DFT results

one N atom replacing one O atom in a-InGaZnO4 (O site, originally CN = 3 with r(O–Ga) = 1.84, 1.88 Å and r(O–Zn) = 2.03 Å, EC − EF = 0, w.r.t. ½N2 and ½O2) was studied in HISS (remark: a learned potential made the glass; not checked against measurements, and a related check on crystals missed; a single hole may be bound too weakly; one site in one model), where its ΔEf (charge 0) equals 4.90 eV.
the WCl2/W(110) adsorption system was studied in RPBE//rev-vdW-DF2 (remark: the same calculation in rev-vdW-DF2 missed its lab check), where its E_form (ref. W(s), HCl(g), H2(g)) equals -1.97 eV.
CH3C(O)CHCCHCH adsorbed on Ir(111) was studied in r2SCAN+rVV10//rev-vdW-DF2 (remark: the same calculation in rev-vdW-DF2 missed its lab check), where its E_f [CH4(g)/H2O(g)/H2(g) reference] equals 5.41 eV.
Ru(cyclo[C(CH2)CHCHCHCH])(MeCp) adsorbed on Ru(0001) was studied in rev-vdW-DF2 (remark: this method missed its lab check), where its E_form (ref. Ru(s), CH4(g), H2(g)) equals 10.23 eV.
Within HISS, amorphous Ga-Zn-O (Ga:Zn = 2:1) containing one interstitial O2 molecule (relative to gas-phase O2 with the Fermi level at the bottom of the conduction band, in the configuration beside a void that for defect charge 0 is triplet O2, one oxygen atom bonded to zinc at 2.34 Å and the other to no metal) (remark: a learned potential made the glass; not checked against measurements, and a related check on crystals missed; without dispersion; one site in one model) is found to have a ΔEf (charge -1) of -0.56 eV and a ΔEf (charge -2) of -1.49 eV.
Within optB88-vdW//rev-vdW-DF2, the SiClI2 adsorbate on a Si/Ti-terminated (131) slab of C54-type TiSi2 (bulk axes a < b < c) (remark: the same calculation in rev-vdW-DF2 missed its lab check; some starts fell apart, so it may be short-lived) is found to have a formation energy (gas-phase reference states: HCl, SiH4, HI, H2) of -4.88 eV.
Within RPBE//rev-vdW-DF2, the MoH/Mo(111) adsorption system (remark: the same calculation in rev-vdW-DF2 missed its lab check) is found to have a formation energy relative to Mo(s) and H2(g) of -0.38 eV.
Within RPBE//rev-vdW-DF2, Ti(CH3)Cl2 adsorbed on Al-terminated Al3Ti(110) (remark: the same calculation in rev-vdW-DF2 missed its lab check) is found to have an E_f (vs. Ti(s), CH4(g), HCl(g), H2(g)) of -2.38 eV.
CH3C(CH2)CH2* on Al-terminated RuAl(100) was studied in RPBE//rev-vdW-DF2 (remark: the same calculation in rev-vdW-DF2 missed its lab check), where its formation energy relative to CH4(g) and H2(g) equals 3.57 eV.
CHNC(CH3)NC adsorbed on Rh(111) was studied in RPBE//rev-vdW-DF2 (remark: the same calculation in rev-vdW-DF2 missed its lab check), where its E_f [CH4(g)/NH3(g)/H2(g) reference] equals 6.36 eV.
C2H5 adsorbed on the Al/Rh-terminated RhAl(110) surface was studied in optB88-vdW//rev-vdW-DF2 (remark: the same calculation in rev-vdW-DF2 missed its lab check), where its formation energy relative to CH4(g) and H2(g) equals 1.25 eV.